Computed values

the reaction MoH2Cp2(g) + 10 NH3(g) → Mo(s) + 10 HCN(g) + 16 H2(g) by CCSD(T) with measured sublimation enthalpies => heat of reaction at 298 K (ΔH) 15.52 eV
the reaction Ru(EtCp)(dmpd)(g) + 28 N2O(g) → Ru(s) + 14 CO2(g) + 10 H2(g) + 28 N2(g), dmpd: 2,4-dimethylpentadienyl by ωB97M-V with measured sublimation enthalpies (remark: this method missed its lab check) => heat of reaction at 298 K (ΔH) -83.17 eV